* Nb₅SeO (space group Cmmm): r2SCAN+rVV10 (remark: doubtful: it includes the strain energy of another functional's geometry) excess enthalpy over a mechanical mixture of I4/mmm Nb₅O₂ and I4/mmm Nb₅Se₂ 77.00 meV per atom
* Nb₁₀Se₃O (space group Amm2): rVV10 (remark: doubtful: the cell and its end members may not have kept one structure) excess enthalpy over a mechanical mixture of I4/mmm Nb₅O₂ and I4/mmm Nb₅Se₂ 49.64 meV per atom